Calculated properties

[r²SCAN] Ti3MnFe2Co2 (R-3m): energy of formation = -0.28 eV/atom